{"formula": "clean W(110) vs. a-Si3N4, σ(NH2) = 4.3 nm⁻², σ(NH) = 4.3 nm⁻²", "case": "initial uptake of dichlorobis(cyclopentadienyl)hafnium after the inhibitor acetic acid (100 Pa; a full layer wherever it stays), P_prec = 10 Pa", "xc": "transition-state theory on optB88-vdW//r²SCAN+rVV10 (no better than guessing on published processes)", "remark": "r2SCAN+rVV10 missed its lab check on sticking probabilities; first steps on ideal surfaces, not a film's selectivity; one patch of a glass that a learned potential made; the limits are for a further step that takes 1 s or no time; the reference surface relaxed to a lower form; the slab has a lower form; this approach missed its lab check on selectivity; uptake on Si3N4 is rough; uptake on W(110) may be too low", "minimum log10 ratio of the uptake rate on W(110) to that on Si3N4 at 150 °C": -40.5, "minimum log10 ratio of the uptake rate on W(110) to that on Si3N4 at 250 °C": -32.6, "minimum log10 ratio of the uptake rate on W(110) to that on Si3N4 at 350 °C": -27.3, "upper bound for the uptake rate on W(110) relative to that on Si3N4, as log10, at 150 °C": -26.7, "upper bound for the uptake rate on W(110) relative to that on Si3N4, as log10, at 250 °C": -21.5, "upper bound for the uptake rate on W(110) relative to that on Si3N4, as log10, at 350 °C": -17.9}